Calculations on the (0 1 0) CuPS surface (Pnma, no. 62) (5.3 Å slab) with PET-OMAD-S (machine-learned potential) yield a specific surface energy of 0.48 J/m². Calculations on a (0 1 0) slab of scotlandite (PbSO3) (8.0 Å slab) with MACE-MPA-0 (machine-learned potential) yield a specific surface energy of 0.26 J/m². With optB88-vdW, we obtain for the (11-20) surface of Sn2Ge3C (P3m1) (5.9 Å film) (remark: doubtful: it includes the strain energy of another functional's geometry) a specific surface energy of 0.59 J/m². Calculations on the (110) surface of Nb2Rh3Zn (P4/mmm) (6.1 Å film) with DFT-HSE06 (remark: doubtful: it includes the strain energy of another functional's geometry) yield a specific surface energy of 2.23 J/m². With DFT (LDA), we obtain for a (1 0 0) slab of scandium cobalt aluminum germanide (Sc2CoAl4Ge2) (I4/mmm, no. 139) (4.0 Å slab) (remark: doubtful: it includes the strain energy of another functional's geometry) a specific surface energy of 1.69 J/m². With DFT-PBEsol, we obtain for a (10-10) slab of yttrium palladium aluminum silicide (Y3PdAl3Si2) (P-62m, no. 189) (11.8 Å slab) a specific surface energy of 1.38 J/m². With DFT-HSE06, we obtain for a (1 0 1) slab of Mg-Au-Al compound Mg4Au5Al (P4/mmm, no. 123) (12.7 Å slab) (remark: doubtful: it includes the strain energy of another functional's geometry) a specific surface energy of 1.11 J/m². Calculations on a (0 1 0) slab of Ba-Ag-Sn compound Ba3Ag2Sn2 (C2/m, no. 12) (12.4 Å slab) with AM05 (remark: doubtful: it includes the strain energy of another functional's geometry) yield a specific surface energy of 0.70 J/m². With DFT-HSE06, we obtain for a (1 0 0) slab of Fe-Ir-Pt compound FeIr2Pt (I-4m2, no. 119) (5.7 Å slab) (remark: doubtful: it includes the strain energy of another functional's geometry) a specific surface energy of 2.68 J/m². Calculations on the (1 1 0) cubic Mg2Ge surface (13.5 Å slab) with DFT (LDA) yield a specific surface energy of 0.89 J/m². Calculations on a (0 0 1) slab of yttrium palladium antimonide (YPd4Sb2) (P42/mnm, no. 136) (4.3 Å slab) with DFT-PBEsol yield a specific surface energy of 1.22 J/m². Calculations on a (0 0 1) slab of Sr-Zn compound SrZn (Pnma, no. 62) (6.2 Å slab) with r2SCAN+D3(BJ)-ATM yield a specific surface energy of 0.63 J/m². With HSE12s, we obtain for a (1 0 0) slab of Fe-Pt compound FePt4 (I4/m, no. 87) (12.2 Å slab) (remark: doubtful: it includes the strain energy of another functional's geometry) a specific surface energy of 2.12 J/m². Calculations on the (110) surface of Hf5RuRh4 (P4/mmm) (9.3 Å film) with GAM (remark: doubtful: it includes the strain energy of another functional's geometry) yield a specific surface energy of 2.00 J/m². Calculations on a (11-20) slab of potassium copper telluride (KCuTe) (P63/mmc, no. 194) (4.4 Å slab) with DFT (LDA) (remark: doubtful: it includes the strain energy of another functional's geometry) yield a specific surface energy of 0.51 J/m². Calculations on a (0 1 0) slab of Ag-Cu compound AgCu6 (Immm, no. 71) (8.7 Å slab) with vdW-DF-cx (remark: doubtful: it includes the strain energy of another functional's geometry) yield a specific surface energy of 2.03 J/m². With optB88-vdW, we obtain for the (10-11) surface of Pd3S2 (R32) (13.1 Å film) (remark: doubtful: it includes the strain energy of another functional's geometry) a specific surface energy of 0.80 J/m². Calculations on the (11-20) Li6AsSb surface (P-6m2, no. 187) (11.2 Å slab) with DFT-PBEsol yield a specific surface energy of 0.62 J/m². Calculations on a (11-20) slab of barium lead fluoride (BaPbF6) (R-3, no. 148) (11.1 Å slab) with DFT-PBEsol yield a specific surface energy of 0.19 J/m². Calculations on a (10-10) slab of Ca-Pt compound CaPt2 (P63/mmc, no. 194) (4.6 Å slab) with DFT-HSE06 (remark: doubtful: it includes the strain energy of another functional's geometry) yield a specific surface energy of 1.31 J/m². With DFT-r2SCAN, we obtain for a (1 1 0) slab of Mg-Ag-Ga compound Mg4AgGa5 (P4/mmm, no. 123) (6.3 Å slab) a specific surface energy of 0.76 J/m². With DFT-PBEsol, we obtain for the (0 1 0) Pb3TeO4I2 surface (Amm2, no. 38) (11.4 Å slab) a specific surface energy of 0.48 J/m². With r2SCAN+rVV10, we obtain for the (0 0 1) B19′ NiTi surface (4.6 Å slab) (remark: doubtful: it includes the strain energy of another functional's geometry) a specific surface energy of 2.10 J/m². With vdW-DF2, we obtain for a (1 0 0) slab of hafnium molybdenum germanide (HfMoGe) (Pnma, no. 62) (10.4 Å slab) (remark: doubtful: it includes the strain energy of another functional's geometry) a specific surface energy of 2.29 J/m². With r2SCAN+rVV10, we obtain for the (11-20) surface of PbMn2Cl6 (P-31m) (9.7 Å film) (remark: doubtful: it includes the strain energy of another functional's geometry) a specific surface energy of 0.36 J/m². With r2SCAN+SOC, we obtain for the (110) surface of ZrTaC (C2/m) (9.1 Å film) a specific surface energy of 2.84 J/m². Calculations on a (1 0 0) slab of yttrium zirconium arsenide (YZrAs) (I4/mmm, no. 139) (6.1 Å slab) with r2SCAN+D3(BJ) yield a specific surface energy of 1.71 J/m². Calculations on a (10-10) slab of La-Ru-In compound LaRuIn (P-62m, no. 189) (6.4 Å slab) with r2SCAN+SOC (remark: doubtful: it includes the strain energy of another functional's geometry) yield a specific surface energy of 0.97 J/m². With HSEsol, we obtain for the (11-20) surface of La2SbSe (R-3m) (6.6 Å film) (remark: doubtful: it includes the strain energy of another functional's geometry) a specific surface energy of 1.03 J/m². With rev-vdW-DF2, we obtain for the (11-20) V2CSn MAX phase surface (7.7 Å slab) (remark: doubtful: it includes the strain energy of another functional's geometry) a specific surface energy of 2.12 J/m². Calculations on a (11-20) slab of cerium palladium phosphide (CePdP) (P63/mmc, no. 194) (4.1 Å slab) with DFT-r2SCAN (remark: doubtful: it includes the strain energy of another functional's geometry) yield a specific surface energy of 1.25 J/m². Calculations on a (1 0 1) slab of Sc-Zn-Al compound Sc5Zn4Al (P4/mmm, no. 123) (9.7 Å slab) with DFT-r2SCAN yield a specific surface energy of 1.65 J/m².